Crystal	Space group	Case	Method	Remark	Result
monoclinic hafnium dioxide	-	fluorine incorporated on the oxygen sublattice paired with yttrium incorporated on the hafnium sublattice, most stable geometry for each charge state	hybrid DFT (HSE06)	the supercell may bias an open shell's anisotropy; not checked against measurements	transition level above the valence band top at a hydrostatic volume change of -1.5% (0/-1) 5.698 eV; transition level above the valence band top at a hydrostatic volume change of +1.5% (0/-1) 5.609 eV; transition level above the valence band top at -2% biaxial strain in the (001) plane (0/-1) 5.750 eV; transition level above the valence band top at +2% biaxial strain in the (001) plane (0/-1) 5.556 eV; transition level above the valence band top at -1% strain under uniaxial stress along [100] (0/-1) 5.705 eV; transition level above the valence band top at +1% strain under uniaxial stress along [100] (0/-1) 5.584 eV
zinc blende aluminium arsenide	F-43m	nickel incorporated on the aluminum sublattice, most stable geometry for each charge state	hybrid DFT (HSE06)	not checked against measurements	transition level above the valence band top at a hydrostatic volume change of -1.5% (0/-1) 0.486 eV; transition level above the valence band top at a hydrostatic volume change of +1.5% (0/-1) 0.441 eV; transition level above the valence band top at -2% biaxial strain in the (001) plane in the most favourable orientation (0/-1) 0.409 eV; transition level above the valence band top at +2% biaxial strain in the (001) plane in the most favourable orientation (0/-1) 0.277 eV; transition level above the valence band top at -1% strain under uniaxial stress along [110] in the most favourable orientation (0/-1) 0.400 eV; transition level above the valence band top at +1% strain under uniaxial stress along [110] in the most favourable orientation (0/-1) 0.401 eV